DFT results

a-C:H (43 at.% H, ρ = 2.481 g/cm³)
functional: r2SCAN+rVV10
remark: a learned potential made the glass; the glass is under strong stress
Cahill-Pohl minimum thermal conductivity at 300 K: 2.1 W/(m K)
Cahill-Pohl minimum thermal conductivity at high temperature: 5.9 W/(m K)
longitudinal speed of sound: 14.0 km/s
transverse speed of sound: 8.16 km/s

a-SiAlON (29.3 at.% Si, 12.6 at.% Al, 19.2 at.% O and 38.9 at.% N)
functional: r2SCAN+rVV10
remark: a learned potential made the glass
Cahill-Pohl minimum thermal conductivity at 300 K: 1.5 W/(m K)
Cahill-Pohl minimum thermal conductivity at high temperature: 2.1 W/(m K)
longitudinal speed of sound: 9.05 km/s
transverse speed of sound: 5.20 km/s

amorphous Ge9Se83S8
functional: r2SCAN+rVV10
remark: a learned potential made the glass; its conductivities tend to be high
Cahill-Pohl minimum thermal conductivity at 300 K: 0.23 W/(m K)
Cahill-Pohl minimum thermal conductivity at high temperature: 0.23 W/(m K)
longitudinal speed of sound: 1.97 km/s
transverse speed of sound: 1.04 km/s

amorphous tin indium silicon oxide (In/(Sn+In+Si) = 0.39, Si/(Sn+In+Si) = 0.05)
functional: r2SCAN+rVV10
remark: a learned potential made the glass
Cahill-Pohl minimum thermal conductivity at 300 K: 0.95 W/(m K)
Cahill-Pohl minimum thermal conductivity at high temperature: 1.1 W/(m K)
longitudinal speed of sound: 5.24 km/s
transverse speed of sound: 2.66 km/s

amorphous tin magnesium oxide (Mg/(Sn+Mg) = 0.24)
functional: r2SCAN+rVV10
remark: a learned potential made the glass
Cahill-Pohl minimum thermal conductivity at 300 K: 1.0 W/(m K)
Cahill-Pohl minimum thermal conductivity at high temperature: 1.1 W/(m K)
longitudinal speed of sound: 5.38 km/s
transverse speed of sound: 2.84 km/s

amorphous hafnium tellurium oxide (Hf0.32Te0.68O2)
functional: r2SCAN+rVV10
remark: a learned potential made the glass
Cahill-Pohl minimum thermal conductivity at 300 K: 0.61 W/(m K)
Cahill-Pohl minimum thermal conductivity at high temperature: 0.64 W/(m K)
longitudinal speed of sound: 3.31 km/s
transverse speed of sound: 1.93 km/s

a-C:H (11 at.% H, ρ = 2.505 g/cm³)
functional: r2SCAN+rVV10
remark: a learned potential made the glass
Cahill-Pohl minimum thermal conductivity at 300 K: 1.9 W/(m K)
Cahill-Pohl minimum thermal conductivity at high temperature: 4.3 W/(m K)
longitudinal speed of sound: 13.2 km/s
transverse speed of sound: 7.83 km/s

amorphous Si69Zr16Al15 oxide
functional: r2SCAN+rVV10
remark: a learned potential made the glass
Cahill-Pohl minimum thermal conductivity at 300 K: 1.0 W/(m K)
Cahill-Pohl minimum thermal conductivity at high temperature: 1.2 W/(m K)
longitudinal speed of sound: 5.83 km/s
transverse speed of sound: 3.34 km/s